Simulation summary

alpha-quartz GeO2 (P3121), Sc on Ge's site, in the growth that favours it most, with chemical potentials relative to the elements of -8.32 eV for Sc and -3.08 eV for Ge / r2SCAN with HSE06 band edges (remark: not converged with the cell's size; not checked against measurements) / formation energy with Fermi level at valence band top (charge +3): -0.64 eV / formation energy with Fermi level at valence band top (charge +2): 1.12 eV